Simulation summary

Mg<sub>2</sub>SSe (P-4m2, No. 115), (001)-plane biaxial strain: +3.6%, cell clamped out of plane; PBE; calculated electronic band gap: 2.51 eV
Pt<sub>4</sub>GeSi<sub>3</sub> (Pm, No. 6), ε_[100] = +1.2%, uniaxial; PBEsol; calculated electronic band gap: 0.00 eV
hexagonal ordered Ba<sub>0.5</sub>Sr<sub>0.5</sub>HfS<sub>3</sub> (P-6m2, #187); HSE06; calculated electronic band gap: 0.81 eV
TaTi<sub>2</sub>Al<sub>6</sub> (C222, No. 21), under 20 GPa pressure; r2SCAN; calculated electronic band gap: 0.00 eV
Al (I4/mmm, No. 139); TPSS; calculated electronic band gap: 0.00 eV; vs experiment: Al (phase not stated): band gap 0 eV (a metal, no gap)
HfSi3O8 (P2/m); GW (G0W0@PBE); calculated electronic band gap: 3.86 eV
w-BN (P63mc), +3% uniaxial strain along [11-20]; GW (G0W0@PBE); calculated electronic band gap: 6.78 eV; vs experiment: unstrained BN (hexagonal, P63/mmc): band gap 5.95 eV (single crystal, direct, estimated from experiment)
Si<sub>3</sub>N<sub>4</sub> (Fd-3m, No. 227), same cell size and shape as Ge<sub>3</sub>N<sub>4</sub>; HSE06@PBE; calculated electronic band gap: 3.94 eV; vs experiment: unstrained Si3N4 (amorphous): band gap 5.0 eV (298 K)
PbZnS<sub>2</sub> (P3m1, No. 156); HSE06@PBE; calculated electronic band gap: 1.35 eV
B<sub>4</sub>N<sub>3</sub>P (Imm2, No. 44); LDA; calculated electronic band gap: 0.18 eV
trigonal ordered MoS<sub>0.25</sub>Se<sub>0.25</sub>Te<sub>1.5</sub> (P3m1, #156); HSE06@PBE (remark: doubtful: the step to a band edge, which was taken from another method's bands, may not hold here); calculated electronic band gap: 0.55 eV
SnGe<sub>2</sub>Si<sub>3</sub>N<sub>8</sub> (Pm, No. 6), (001)-plane biaxial strain: +3.6%, cell clamped out of plane; PBE0@PBE; calculated electronic band gap: 4.02 eV